Simulation summary

BiSbTe3 (space group R3m, #160) was studied in r²SCAN+rVV10, where its ρ_calc equals 6.87 g/cm^3, its energy relative to competing phases equals 6 meV atom⁻¹ and its energy of cohesion equals 2.74 eV/atom.

C15 HfNi2 (space group Fd-3m) was studied in r²SCAN, where its ρ_calc equals 12.15 g/cm^3, its energy relative to competing phases equals 42 meV atom⁻¹, its energy of cohesion equals 5.68 eV/atom and its DOS at the Fermi level equals 0.57 per eV per atom.

In the lab, RhSb (Pnma) shows a density of 10.27 g/cm³ (X-ray density). Within r²SCAN+rVV10, RhSb (space group Pnma, #62) is found to have a ρ_calc of 10.10 g/cm^3, an energy relative to competing phases of -59 meV atom⁻¹, an energy of cohesion of 4.80 eV/atom and a DOS at the Fermi level of 0.36 per eV per atom.

Within r²SCAN, TmLiSiO4 (space group Pnma, #62) is found to have a ρ_calc of 5.48 g/cm^3 and an energy relative to competing phases of 9 meV atom⁻¹.

Within r²SCAN+rVV10, BiSiTe3 (space group R-3, #148) is found to have a ρ_calc of 6.10 g/cm^3 and an energy of cohesion of 3.17 eV/atom.

Ni8Fe3 (space group P4/mmm, #123) was studied in r²SCAN, where its ρ_calc equals 8.84 g/cm^3, its energy relative to competing phases equals 0 meV atom⁻¹, its energy of cohesion equals 4.78 eV/atom and its DOS at the Fermi level equals 0.57 per eV per atom.

NdPt3 (space group Pm-3m) was studied in r²SCAN, where its ρ_calc equals 16.67 g/cm^3, its energy relative to competing phases equals 71 meV atom⁻¹ and its DOS at the Fermi level equals 0.65 per eV per atom.

Ca2BiVO6 (space group Cmc21) was studied in r²SCAN, where its ρ_calc equals 4.93 g/cm^3, its energy relative to competing phases equals -40 meV atom⁻¹ and its energy of cohesion equals 5.52 eV/atom.

Within r²SCANh, Sn4CuCa23O32 (space group Amm2, #38) is found to have a ρ_calc of 3.85 g/cm^3 and an energy relative to competing phases of 34 meV atom⁻¹.

PtSi2 (space group Fm-3m) was studied in r²SCAN, where its ρ_calc equals 8.71 g/cm^3, its energy relative to competing phases equals 31 meV atom⁻¹, its energy of cohesion equals 5.43 eV/atom and its DOS at the Fermi level equals 0.25 per eV per atom.

Al2Cu5Pt (space group P-4m2, #115) was studied in r²SCAN, where its ρ_calc equals 9.36 g/cm^3, its energy relative to competing phases equals 48 meV atom⁻¹, its energy of cohesion equals 4.38 eV/atom and its DOS at the Fermi level equals 0.30 per eV per atom.

Within r²SCAN, Ga9Cu5Se16 (space group P-4m2, #115) is found to have a ρ_calc of 5.37 g/cm^3, an energy relative to competing phases of 7 meV atom⁻¹ and an energy of cohesion of 3.46 eV/atom.